DFT results

According to r2SCAN+rVV10, a Ge adatom on Zn(0001) has a minimum adatom–Zn distance at the TS of the lowest-barrier hop of 2.46 Å, a vertical distance above the clean surface's outermost atom at the saddle of the minimum-barrier hop of 1.90 Å, a net Bader charge at the saddle point of the lowest-energy hopping path of -0.14 e and an adatom local spin magnetic moment, magnitude, by Hirshfeld analysis at the saddle of the minimum-barrier hop of 0.00 μ_B.